{"formula": "a-InGaZnO4", "case": "O atom (neighbours Zn at 1.84 Å (which has 3 O), Zn at 1.97 Å (5 O), In at 2.08 Å (5 O); 2.98 Å from the defect) at an O vacancy holding one H (charge +1; as H on metal; the missing O was bonded to 2 In, 1 Ga and 1 Zn; nearest metals Ga at 1.7 Å, In at 2.4 Å, Zn at 2.6 Å, In at 2.8 Å and Zn at 3.2 Å)", "xc": "r²SCAN ΔSCF", "remark": "not checked against measurements; a learned potential made the glass; without the cell's charged background, about 0.2 eV higher per unit of positive charge", "O 1s BE shift vs. mean O BE of the defect-free film [eV]": -0.36}